Crystal, Space group, Case, Theory, Remark, Result
triclinic WMoNb8, "P-1, #2", -, PET-OMat-S (machine-learned potential), -, volume 17.8 Å^3/atom
Ba4PO, P2/m, -, PBEsol, -, density of electronic states g(E) within roughly 0.2 eV on either side of the Fermi level 0.889 states/eV per atom; intraband plasma frequency ωp (isotropic average) 2.088 eV; direction-averaged ρλ 33.49 10⁻¹⁶ Ω m²
rhombohedral In3Ga2AsBi4, "R3m, #160", -, r2SCAN, without LO-TO splitting, top zone-centre optical mode 228 cm⁻¹
NbMoSe3Te, P3m1, -, rVV10, -, heat of formation -0.58 eV per atom
Pb3Sn3SeS5, Cm, -0.75% biaxial strain in the (100) plane, LDA, -, ΔE vs. the undeformed cell 0.708 meV per atom; mean in-plane normal stress in the tension-positive convention -0.609 GPa
monoclinic ZnMg2O3, "Cc, #9", "+2.4% biaxial strain in the (001) plane, other dimensions held", DD-r2SCANH, -, theoretical energy band gap 5.48 eV
BeCdGeS3O, P1, -1% biaxial strain in the (010) plane, r2SCAN, -, static k value 9.4
Li2SiSe3, Imm2, on the lattice of Li2GeSe3, LAK, -, theoretical energy band gap 1.32 eV
monoclinic Mg3Te2S, "Cc, #9", +0.75% biaxial strain in the (001) plane, r2SCAN, -, lowest zone-center optical phonon frequency (negative if imaginary) 48.39 cm⁻¹; direction-averaged optical dielectric constant 4.695; directionally averaged long-wavelength refractive index 2.167
orthorhombic InNiRhY, "Imm2, #44", -, SevenNet-l3i5 (machine-learned potential), -, highest phonon frequency at q = 0 for the cell used in the calculation 170.0 cm⁻¹
tetragonal Ru2MnTi, "P4/mmm, #123", -, PBEsol, -, volume 13.5 Å^3/atom
orthorhombic Al5GaP3Sb3, "Pmm2, #25", -, r2SCAN, -, electron effective mass m* 0.34 m_0